Q: What does r2SCAN meta-GGA give for GaAl5P5N (space group P3m1)?
A: The theoretical density is 2.758 g cm⁻³, the average nearest-neighbor distance ⟨d_NN⟩ is 2.256 Å, the lattice parameter a is 3.747 Å, the cell parameter along the c axis is 18.50 Å and the average of the 4 shortest interatomic distances from the N site is 2.153 Å.

Task: estimate the PET-OMat-S (machine-learned potential) result for ZnGa2Se4 (space group Fd-3m) (-3% uniaxial strain along [110]).
Answer: volume 22.5 Å³ per atom